Calculated properties

Calculations on CSi₁₁ [P3m1, no. 156] with hybrid DFT (HSE06) yield a density of states N(E) averaged over approximately EF ± 0.4 eV of 0.029 states/eV per atom. Calculations on the (11-20) surface of Ag3Cu4 [R-3m] (6.8 Å film) with DFT-PBEsol (remark: doubtful: the k-mesh, or the interpolation on it, may be too coarse) yield a density of states N(E) averaged over approximately EF ± 0.2 eV of 0.335 states/eV per atom. With hybrid DFT (HSE06), we obtain for VMo2CrN4 [P-6m2] a density of states N(E) averaged over approximately EF ± 0.2 eV of 0.360 states/eV per atom. Calculations on O-site Br in rock-salt quicklime (on 1 of 16 sublattice sites) with hybrid DFT (HSE06) (remark: doubtful: it includes the strain energy of another functional's geometry) yield a substitution energy of 6.33 eV. Calculations on a 2D sheet of ordered MoS₀.₅SeTe₀.₅ [Cm, no. 8] (2-layer-thick film) with r2SCAN+D3(BJ) yield a cleaving energy of 0.47 J/m2. With hybrid DFT (HSE06), we obtain for S-site Si in velikite (Cu₂HgS₄Sn) (Si doping level: 25%) a theoretical energy gap between occupied and unoccupied states of 0.000 eV. With r2SCAN+SOC, we obtain for Bi-site Sb in AsBiZr₂ [P6₃/mmc, no. 194] (on 1 of 8 sublattice sites) a density of states N(E) averaged over approximately EF ± 0.4 eV of 0.332 states/eV per atom. With DFT (r2SCAN), we obtain for the (11-20) Ga₃N₂P surface [P3m1, no. 156] (5.1 Å thick film) a conduction band minimum below the vacuum level of 4.28 eV. With DFT-PBEsol, we obtain for a neutral vacant O site in FrInO₂ [I-42d, no. 122] (supercell size: 32 atoms, reference: pure elements) a defect formation enthalpy ΔHf of 2.93 eV. Calculations on Rb-site Ba in LiRbTe [P4/nmm, no. 129] (on 1 of 16 sublattice sites) with DFT (r2SCAN) (remark: doubtful: the moment doesn't fit the electron count, so bands are partly filled on this k-mesh) yield a theoretical maximum bandgap in the neighbourhood of the Fermi energy of 2.827 eV and a theoretical energy gap between occupied and unoccupied states of 0.000 eV. Calculations on Sb4SeTe5 [Imm2] with DFT-PBEsol yield a ΔEf of -0.01 eV per atom. With DFT-PBEsol, we obtain for Ge substituting for Bi in Mg2Au3Bi [P4/mmm] (1 in 4) a substitution energy of 0.27 eV. Calculations on Si-site Bi in zircon-type ZrSiO₄ (on 1 of 8 sublattice sites) with DD-r2SCANH yield a theoretical energy gap between occupied and unoccupied states of 2.686 eV, a net spin magnetisation per cell of 1 μ_B and a largest on-site spin moment of 0.184 μ_B. With DFT (r2SCAN), we obtain for Nb5Pt4Cu [P4/mmm] an atomic volume of 15.9 Å^3/atom. With DFT (LDA), we obtain for Mn-site Ni in CoMn₃ [P6₃/mmc, no. 194] (on 1 of 18 sublattice sites) a density of states N(E) averaged over approximately EF ± 0.4 eV of 1.123 states/eV per atom. With rev-vdW-DF2, we obtain for Ga-site Cd in GaPt₄Sn [P4/mmm, no. 123] (on 1 of 4 sublattice sites) (remark: doubtful: it includes the strain energy of another functional's geometry) a substitution energy of 2.01 eV.